According to PBEsol, HfO2 in the monoclinic P21/c phase with cation-site fractions of 3.12% Y and 3.12% Gd and a compensating O-site vacancy fraction of 1.56% (stress-free, one quasi-random Hf30YGdO63 cell) (remark: not checked against measurements) has an energy relative to the polar Pca21 phase of -47.0 meV per formula unit.
At the PBEsol level, the P21/c monoclinic phase of ZrO2 with Gd dopants at 6.25% of cation sites and charge-neutralizing O vacancies at 1.56% of sites (stress-free, one quasi-random Zr30Gd2O63 cell) (remark: not checked against measurements) shows an energy relative to the polar Pca21 phase of -40.8 meV per formula unit.
According to PBEsol, the P21/c monoclinic phase of ZrO2 with Mg dopants at 3.12% of cation sites and charge-neutralizing O vacancies at 1.56% of sites (stress-free, one quasi-random Zr31MgO63 cell) (remark: not checked against measurements) has an energy relative to the polar Pca21 phase of -51.2 meV per formula unit.
According to LDA, the antipolar Pbca polymorph of HfO2 with zirconium on 50% of the metal sites (each cation plane normal to the polar phase's b axis filled before the adjacent one is started) (stress-free, Hf16Zr16O64 cell) (remark: not checked against measurements) has an energy relative to the polar Pca21 phase of -15.7 meV per formula unit.